{"formula": "CuAu-ordered Ga₀.₅Al₀.₅As", "case": "molybdenum replacing aluminum (MoAl), chemically ordered alloy", "xc": "DD-RSH-CAM", "nearest-neighbour Mo–As distance, charge state +1 [Å]": 2.46, "Mo displacement from the ideal lattice site, charge state +1 [Å]": 0.03, "nearest-neighbour Mo–As distance, charge state 0 [Å]": 2.50, "Mo displacement from the ideal lattice site, charge state 0 [Å]": 0.12, "nearest-neighbour Mo–As distance, charge state -1 [Å]": 2.52, "Mo displacement from the ideal lattice site, charge state -1 [Å]": 0.09}
{"formula": "monoclinic As₂Te₃", "case": "molybdenum interstitial defect (Moᵢ)", "xc": "r2SCAN+rVV10", "remark": "this charge state isn't settled", "nearest-neighbour Mo–As distance, charge state +4 [Å]": 2.59, "nearest-neighbour Mo–As distance, charge state +1 [Å]": 2.55, "nearest-neighbour Mo–As distance, charge state 0 [Å]": 2.56}
{"formula": "cubic ordered In₀.₇₅Al₀.₂₅As", "sg": "P4̄3m", "case": "molybdenum replacing aluminum (MoAl), chemically ordered alloy", "xc": "r2SCAN+rVV10", "nearest-neighbour Mo–As distance, charge state +1 [Å]": 2.48, "Mo displacement from the ideal lattice site, charge state +1 [Å]": 0.01}
{"formula": "zinc-blende GaAs", "case": "molybdenum replacing gallium (MoGa)", "xc": "r2SCAN meta-GGA", "remark": "this charge state isn't settled", "nearest-neighbour Mo–As distance, charge state 0 [Å]": 2.49, "Mo displacement from the ideal lattice site, charge state 0 [Å]": 0.06}
{"formula": "zinc-blende InAs", "case": "molybdenum interstitial defect (Moᵢ)", "xc": "r2SCAN+rVV10", "nearest-neighbour Mo–As distance, charge state +3 [Å]": 2.54, "nearest-neighbour Mo–As distance, charge state +2 [Å]": 2.60, "nearest-neighbour Mo–As distance, charge state +1 [Å]": 2.68}